- Sn2WO7 (P21, No. 4): r²SCAN+rVV10 ρ 7.42 g cm⁻³, E_compound − E_competing phases 27 meV atom⁻¹, cohesive energy of the solid 5.60 eV per atom
- Cu2Mo2O5 (Pmma): DFT (r2SCAN) ρ 5.77 g cm⁻³, E_compound − E_competing phases 71 meV atom⁻¹, cohesive energy of the solid 5.27 eV per atom, electronic density of states at the Fermi level N(E_F) 0.21 per eV per atom
- Ag2SeO3 (P-3): r²SCAN+rVV10 ρ 6.56 g cm⁻³, cohesive energy of the solid 3.47 eV per atom [measured: Ag2SeO3 (P21/c): density 5.93 g/cm³ (298 K)]
- Na2HgGe (P63/mmc, No. 194): r²SCAN+rVV10 ρ 5.72 g cm⁻³, E_compound − E_competing phases 15 meV atom⁻¹, cohesive energy of the solid 1.98 eV per atom, electronic density of states at the Fermi level N(E_F) 0.09 per eV per atom